| Crystal | Symmetry | Case | Theory | Remark | Result |
|---|---|---|---|---|---|
| cubic NbIr₃ | #221 | ε_[110] = +1%, uniaxial | r²SCAN+D3(BJ)-ATM | - | computed band gap E_g 0.00 eV |
| tetragonal Y₂SiS | #123 | at the lattice parameters of Y₂SiSe | TM | - | DOS within ~0.2 eV of E_F 0.197 states/eV per atom; average Fermi velocity 5.478 10⁵ m/s |
| monoclinic InAlSe₂ | #15 | - | r2SCAN | - | softest optical mode frequency at q = 0 (negative if unstable) 24.20 cm⁻¹ |
| GaAl4PN4 | P1 | - | r²SCAN+D3(BJ) | doubtful | harmonic average of the effective mass of holes over crystal directions 1.242 m_0 |
| Ba2ZrPbO6 | Fm-3m | - | HSE06 | doubtful: it includes the strain energy of another functional's geometry | formation energy referenced to the Pm3̄m phases of BaZrO₃ and BaPbO₃ -15.11 meV/atom |
| SrCaS2 | P4/mmm | -1.5% biaxial strain in the (001) plane | r²SCAN+D3(BJ) | - | E(ε) − E(0) 5.896 meV/atom; mean in-plane normal stress in the tension-positive convention -2.528 GPa |
| triclinic In₂P₂S₂Te₅Se | #1 | ε_[010] = -0.5%, uniaxial | PBEsol | - | computed min. direct gap 0.609 eV |
| monoclinic Ga₃AlSeTe₅ | #8 | - | PBEsol | - | harmonic average of the effective mass of holes over crystal directions 0.569 m_0 |
| hexagonal Ca₂PtAuP₂ | #187 | - | HISS+SOC | - | computed band gap E_g 0.00 eV |
| tetragonal Rb₃AgBr₂ | #139 | - | PBEsol | - | average electron effective mass 0.44 m_0 |
| Nb4MoC2N3 | P-6m2 | - | MACE-MPA-0 (machine-learned potential) | - | average volume per atom 10.9 Å^3/atom |
| trigonal Cu₂In₃ | #164 | - | BEEF-vdW | - | average volume per atom 21.1 Å^3/atom |
| tetragonal GaAl₄N₅ | #82 | - | r2SCAN | doubtful | average electron effective mass 0.38 m_0 |
| tetragonal LaAg₃Ga | #107 | - | optB88-vdW | doubtful: it includes the strain energy of another functional's geometry | enthalpy of formation -0.25 eV per atom |
| tetragonal ScAgTe₂ | #113 | - | TM | - | average volume per atom 25.7 Å^3/atom |
| Ba3La | Cmmm | on the lattice of Ba3Sr | HISS | - | DOS within ~0.2 eV of E_F 1.329 states/eV per atom; average Fermi velocity 2.142 10⁵ m/s |